DFT results

HSE06 run on Ba2TiSnO6 (space group Fm-3m), at 1.5 GPa finished: calculated energy band gap = 4.65 eV
r2SCAN+D3(BJ) run on Sn3AlV4Ta4 (space group P2/m) finished: volume = 16.6 A^3/atom
PET-MAD-S 1.6 (machine-learned potential) run on ScIn5N6 (space group P3m1) finished: shear modulus (VRH average) = 53.04 GPa, E_VRH = 141.1 GPa, elastic stiffness c11 = 219.3 GPa, elastic stiffness c12 = 110.5 GPa, elastic stiffness c13 = 95.62 GPa, elastic stiffness c33 = 202.6 GPa
GAM run on AgPd2Ba2 (space group C2/m) finished: volume = 30.3 A^3/atom
PET-MAD-S 1.6 (machine-learned potential) run on Ba2Ag2AsP (space group P-6m2) finished: compression modulus = 53 GPa
r2SCAN run on LaIr3Pt2 (space group P6/mmm), on the lattice of LaIr3Ni2 finished: DOS within ~0.2 eV of E_F = 0.656 states/eV per atom, orientationally averaged unscreened plasma frequency = 5.388 eV, Drude ħω_p (ab-plane component) = 5.158 eV, Drude plasma frequency for light polarized along c = 5.821 eV, direction-averaged resistivity scaling figure of merit (ρ_0λ) = 9.880 10⁻¹⁶ Ω m², product of resistivity and electron mean free path in the ab plane = 10.31 10⁻¹⁶ Ω m²
PBEsol run on ZnFeLa2O6 (space group R-3), under 5 GPa pressure finished: DOS within ~0.2 eV of E_F = 0.543 states/eV per atom, spin polarization near E_F = -99.99 %, highest spin magnetic moment among all atomic sites = 1.622 Bohr magnetons
HSEsol+SOC run on Y2Ni2Te (space group P-6m2), +2% biaxial strain in the (0001) plane finished: volume = 22.1 A^3/atom
HSE06 run on Zn2Be2TeSe3 (space group Pm), -2% (100) biaxial strain finished: calculated energy band gap = 2.23 eV
MACE-MPA-0+D3(BJ) (machine-learned potential) run on Cd3ZnO4 (space group P-43m), +1% biaxial strain in the (110) plane, other dimensions held (remark: without LO-TO splitting) finished: ω_max(Γ) = 473 cm⁻¹
PBEsol run on Mo2Cr3Fe (space group R-3m), -1.5% uniaxial strain along [11-20] finished: softest optical mode frequency at q = 0 (negative if unstable) = 134.3 cm⁻¹
PET-MAD-S 1.6+D3(BJ) (machine-learned potential) run on RhNaSe2 (space group R3m) (remark: doubtful: the cell is unstable against strain in DFT) finished: elastic stiffness c11 = 112.6 GPa, elastic stiffness c12 = 44.97 GPa, elastic stiffness c13 = 33.50 GPa, elastic stiffness c33 = 110.2 GPa, elastic stiffness c44 = -27.20 GPa